Si(111) with a monolayer of F in on-top sites (one per top-layer Si), recoil ejection of Si from the surface, Si given 13.01 eV along the outward surface normal, 4 Si-Si bonds to the rest of the surface, Δz = 2.36 Å below the highest atom, 1.15 nm² cell, 0 K, single run
functional: r2SCAN molecular dynamics
greatest force pulling the Si back: 4.66 eV/Å
rise of the Si at the greatest force: 1.79 Å
angle of its flight from the normal (as the Si comes clear): 10 degrees
kinetic energy of its lateral motion (as the Si comes clear): 0.01 eV
kinetic energy of the slab (as the Si comes clear): 1.67 eV
largest displacement in the slab (as the Si comes clear): 1.56 Å